bare molybdenum(110), reaction C5H13O2Si* + H2 → C5H14O2Si + H* at a full inhibitor layer of trimethoxy(propyl)silane (bound by Si(nPr)(OMe)3 → SiC5H13O2* + CH2O* + ½ H2; 2.0 per nm²), 1.54 nm² cell, gas at 10 Pa
functional: transition-state theory on optB88-vdW//r2SCAN+rVV10
remark: r2SCAN+rVV10 missed its lab check on layers' densities and losses; a lower path may exist; an unconfirmed saddle; the loss may only thin the layer; the saddle may be that of another motion; with estimated vibrations
log10 of the net rate per site in s⁻¹, ignoring competing reactions (150 °C): -8.8
log10 of the net rate per site in s⁻¹, ignoring competing reactions (250 °C): -6.3
log10 of the net rate per site in s⁻¹, ignoring competing reactions (350 °C): -4.7
log10 of the net rate per site in s⁻¹, ignoring competing reactions (450 °C): -3.4

TiN(100) (clean surface), reaction [C4H9S]* + AlH3(NMe3) → H* + [C4H9S]AlH2(NMe3) (AlH3(NMe3) = trihydrido(trimethylamine)aluminium) at a full inhibitor layer of butanethiol (bound by BuSH → C4H9S* + ½ H2; 5.6 per nm²), less one molecule per cell,, 1.78 nm² cell, gas at 10 Pa
functional: transition-state theory on rev-vdW-DF2//r2SCAN+rVV10
remark: not checked against measurements; from a constrained structure, not a true saddle; its electronic state is in doubt; the products lie above the transition state; the reference layer relaxed to a lower form; the separated products may be too high; the top may be a constrained point on the way into the layer; with estimated vibrations
log10 of the net rate per site in s⁻¹, ignoring competing reactions (150 °C): -4.9
log10 of the net rate per site in s⁻¹, ignoring competing reactions (250 °C): -3.6
log10 of the net rate per site in s⁻¹, ignoring competing reactions (350 °C): -3.0

OH-terminated amorphous HfO₂ (6.7 OH nm⁻²), reaction O-H* + InCp → O-In* + CpH (InCp = (cyclopentadienyl)indium) at a full inhibitor layer of (dimethylamino)trimethylsilane (bound by SiMe3(NMe2) + H* → SiC3H9* + C2H7N; 2.5 per nm²), less one molecule per cell,, 1.19 nm² cell, gas at 10 Pa
functional: transition-state theory on optB88-vdW//r2SCAN+rVV10
remark: not checked against measurements; one patch of a glass that a learned potential made; with estimated vibrations
log10 of the net rate per site in s⁻¹, ignoring competing reactions (150 °C): 2.6
log10 of the net rate per site in s⁻¹, ignoring competing reactions (250 °C): 2.2
log10 of the net rate per site in s⁻¹, ignoring competing reactions (350 °C): 2.0

NH₂/NH-terminated amorphous Si₃N₄ (4.3 NH₂/nm², 4.3 NH/nm²), reaction [C8H17O3P]H* + HfCp(NMe2)3 → [C8H17O3P]Hf(C5H5)(NMe2)2* + HNMe2 (HfCp(NMe2)3 = (cyclopentadienyl)tris(dimethylamido)hafnium) at a full inhibitor layer of octylphosphonic acid (bound by OctPO3H2 + NH2* → PC8H18O3* + NH3; 4.3 per nm²), 1.16 nm² cell, gas at 10 Pa
functional: transition-state theory on r2SCAN+rVV10
remark: not checked against measurements; from a constrained structure, not a true saddle; its edge-sharing tetrahedra may be unusually reactive; one patch of a glass that a learned potential made; the slab has a lower form; with estimated vibrations
Arrhenius activation energy of the reaction from the adsorbed state (250 °C): 5.35 eV
log10 of the prefactor of the reaction from the adsorbed state in s⁻¹ (250 °C): 11.0
log10 of the rate constant of the reaction from the adsorbed state in s⁻¹ (250 °C): -40.6
log10 of the reaction probability per collision (250 °C): -55.0

a-MoO₃ with 4.1 OH/nm² (Mo native oxide model), reaction Ru(EtCp)2 → C14H17Ru* + H* (by C-H scission; Ru(EtCp)2 = bis(ethylcyclopentadienyl)ruthenium) at a full inhibitor layer of acetic acid (bound by AcOH + OH* → C2H3O2* + H2O; 4.1 per nm²), 1.46 nm² cell
functional: r2SCAN+rVV10
remark: one patch of a glass that a learned potential made; other bonds change too; the reference layer relaxed to a lower form
reacting H-O distance at the transition state: 1.39 Å
reacting C-O distance at the transition state: 1.31 Å
reacting C-H distance at the transition state: 2.26 Å

bare tungsten(110), reaction [C3H5O]* + Hf(NMe2)4 → NMe2* + [C3H5O]Hf(NMe2)3* (Hf(NMe2)4 = tetrakis(dimethylamido)hafnium) at a full inhibitor layer of acetone (bound by acetone → C3H5O* + ½ H2; 4.7 per nm²), less one molecule per cell,, 1.48 nm² cell
functional: r2SCAN+rVV10
remark: an unconfirmed saddle
Bader charge of the reacting W atom at the transition state: 0.07 e
Bader charge of the reacting O atom at the transition state: -1.17 e
Bader charge of the reacting Hf atom at the transition state: 2.43 e
Bader charge of the reacting N atom at the transition state: -1.21 e

bare Ru(0001), reaction Ru(EtCp)2 → C14H17Ru* + H* (by C-H scission; Ru(EtCp)2 = bis(ethylcyclopentadienyl)ruthenium) at a full inhibitor layer of benzenethiol (bound by PhSH → C6H5S* + ½ H2; 1.9 per nm²), 1.57 nm² cell
functional: rev-vdW-DF2//r2SCAN+rVV10
remark: not checked against measurements; the inhibitors move aside, over an unknown barrier
transition-state energy (relative to the separated reactants): 0.56 eV
activation barrier (from the adsorbed state): 1.25 eV
shift of the transition-state energy by the inhibitor (inhibited less uninhibited surface, each at its best site): 2.40 eV
reaction energy (from the separated reactants to the adsorbed products): 0.34 eV

OH-terminated amorphous SiO₂ (4.1 OH nm⁻²), reaction Ru(tmm)(CO)3 → Ru(tmm)(CO)2* + CO (Ru(tmm)(CO)3 = tricarbonyl(trimethylenemethane)ruthenium) at a full inhibitor layer of 1,3-diisopropylimidazol-2-ylidene (bound by IiPr + H* → C9H17N2*; 0.7 per nm²), 1.45 nm² cell, gas at 10 Pa
functional: transition-state theory on HSE06-D3(BJ)//r2SCAN+rVV10
remark: not checked against measurements; an unconfirmed saddle; one patch of a glass that a learned potential made; the slab has a lower form; with estimated vibrations
log10 of the net rate per site in s⁻¹, ignoring competing reactions (150 °C): -15.5
log10 of the net rate per site in s⁻¹, ignoring competing reactions (250 °C): -12.9
log10 of the net rate per site in s⁻¹, ignoring competing reactions (350 °C): -11.0

OH-terminated amorphous Al₂O₃ (7.2 OH nm⁻²), reaction O-[C6H12BO2]* + MoO2Cl2 → O-MoO2Cl* + [C6H12BO2]Cl at a full inhibitor layer of pinacolborane (bound by HBpin + H* → BC6H12O2* + H2; 2.7 per nm²), 1.11 nm² cell
functional: r2SCAN+rVV10
remark: not checked against measurements; an unconfirmed saddle; one patch of a glass that a learned potential made; the slab has a lower form
transition-state energy (relative to the separated reactants): 0.23 eV
activation barrier (from the adsorbed state): 0.84 eV

bare copper(111), reaction Hf(NMe2)4 → C8H23HfN4* + H* (by C-H scission; Hf(NMe2)4 = tetrakis(dimethylamido)hafnium) at a full inhibitor layer of 1,3-diisopropylimidazol-2-ylidene (bound by IiPr → IiPr*; 1.3 per nm²), less one molecule per cell,, 1.48 nm² cell
functional: rev-vdW-DF2//r2SCAN+rVV10
remark: not checked against measurements; no path to this product was searched
reaction energy (from the separated reactants to the adsorbed products): -0.61 eV

hydroxylated m-ZrO₂(1̄11) slab carrying 4.5 bridging OH per nm², reaction [C2H5O]* + MoCl5 → Cl* + [C2H5O]MoCl4 at a full inhibitor layer of ethanol (bound by EtOH + OH* → C2H5O* + H2O; 4.5 per nm²), 1.33 nm² cell
functional: r2SCAN+rVV10
remark: not checked against measurements; in the adsorbed product the ligand only bridges to the surface
reaction energy (from the separated reactants to the adsorbed products): -2.10 eV

bare cubic TaN(100), distorted, reaction Ru(acac)3 → C15H20O6Ru* + H* (by C-H scission, on the surface's metal atoms; Ru(acac)3 = tris(acetylacetonato)ruthenium), 1.54 nm² cell, gas at 10 Pa
functional: transition-state theory on r2SCAN+rVV10
remark: this method missed its lab check on sticking probabilities; a structure isn't fully relaxed; assumes that the H is carried off; crowded by its periodic images; the adsorbed molecule has a nearly broken bond; the ideal slab's distortion is peculiar to this cell; with estimated vibrations
log10 of the net rate per site in s⁻¹, ignoring competing reactions (150 °C): 3.4
log10 of the net rate per site in s⁻¹, ignoring competing reactions (250 °C): 4.0
log10 of the net rate per site in s⁻¹, ignoring competing reactions (350 °C): 4.0
log10 of the net rate per site in s⁻¹, ignoring competing reactions (450 °C): 4.0

Si(100)-(2×1), with one H on each dimer atom, carrying the product of Si-H* + Ru(cymene)(chd) → Si-Ru(cymene)(chd·H)*, reaction Ru(cymene)(chd·H)* + H2 → RuH(cymene)* + chd·H2, 1.18 nm² cell
functional: rev-vdW-DF2//r2SCAN+rVV10
remark: not checked against measurements; a lower path may exist; the precursor's own reaction is doubtful; the saddle may be that of another motion
activation barrier (from the adsorbed state): 1.00 eV
transition-state energy (relative to the separated reactants): 0.92 eV

OH-terminated amorphous Ta₂O₅ (4.7 OH nm⁻²), reaction O-H* + MoCl5 → O-MoCl4* + HCl at a full inhibitor layer of butanethiol (bound by BuSH + OH* → C4H9S* + H2O; 3.1 per nm²), less one molecule per cell,, 1.27 nm² cell
functional: r2SCAN+rVV10
remark: not checked against measurements; one patch of a glass that a learned potential made; the slab has a lower form
reaction energy (from the separated reactants to the separated products): -0.60 eV